Computed values

Q: What does RPBE//rev-vdW-DF2 give for the reaction Ru(C6H6)(chd)* → Ru(cyclo[CCHCHCHCHCH])(chd)* + H* on Ru(0001) precovered with 7.5 NH per nm² (1.59 nm² cell, chd: 1,3-cyclohexadiene)?
A: The transition-state energy referenced to the vapour-phase reactant is 1.75 eV.

Q: What does RPBE//rev-vdW-DF2 give for the reaction Si2H6* → SiH3SiH2* + H* on Mo(110) precovered with 7.1 F per nm² (1.12 nm² cell) (remark: the barrier may be far too high, as the path may not begin at the reactant's lowest pose; the layer rearranges into a higher form than its reference, and a lower one may exist)?
A: The transition-state energy referenced to the vapour-phase reactant is -0.60 eV.

Q: What does r²SCAN+rVV10//rev-vdW-DF2 give for the splitting of surface-bound SiH2I2 into adsorbed SiH2I and one iodine adatom on the silicon-terminated (112) face of tetragonal MoSi2 precovered with 12.1 oxygen atoms per square nanometer (1.24 nm² cell) (remark: the same calculation in rev-vdW-DF2 missed its lab check on clean surfaces' barriers; the layer has a lower arrangement that the search missed; the barrier may be too high, as the path starts above the reactants' lowest state; the surface itself rearranges; the layer rearranges into a higher form than its reference, and a lower one may exist; may include a further rebuilding of the surface)?
A: The transition-state energy referenced to the vapour-phase reactant is 2.65 eV.

Task: estimate the RPBE//rev-vdW-DF2 result for *CH2CHCHO → *CHCHCHO + *H over Cu(111).
Answer: transition-state energy referenced to the vapour-phase reactant 1.55 eV